Simulation summary

the gas-phase reaction SiCl3(NHiPr) → SiCl3 + NHiPr | ωB97M-V//PBE0-D3(BJ) (remark: not checked against measurements) | bond dissociation enthalpy at 298 K 445.4 kJ/mol | ΔrG (298 K, 1 bar) 389 kJ/mol | ΔrG (500 K, 1 bar) 348 kJ/mol | ΔrG (700 K, 1 bar) 307 kJ/mol
Rh(C2H4)2Cp adsorbed on Rh(111) precovered with 5.1 H per nm², lateral cell area: 1.57 nm² | RPBE//rev-vdW-DF2 (remark: the same calculation in rev-vdW-DF2 missed its lab check on clean surfaces) | formation energy (against Rh(C2H4)2Cp(g)) 0.39 eV | E_ads − E_ads(clean surface), positive if weaker 0.13 eV